Calculated properties

Calculations on Ti5In2Sb (I4/mmm, no. 139) with r2SCAN+rVV10 (remark: the crystal is unstable) yield an energy released on F2 uptake of 9.91 eV per molecule.